First-principles data

Sr2InNbO6 (P21/c), La on Sr's site
functional: r2SCAN with HSE06 band edges
remark: further charges may be stable
FWHM at 300 K of the luminescence from hole capture by a centre of charge 0: 0.64 eV

anatase TiO2 (I41/amd), interstitial Cu, in the growth that favours it most
functional: r2SCAN with HSE06 band edges
remark: further charges may be stable
defect formation energy of the +3 charge state for EF at the valence band edge: -5.71 eV
defect formation energy of the +2 charge state for EF at the valence band edge: -4.22 eV
defect formation energy of the +1 charge state for EF at the valence band edge: -1.49 eV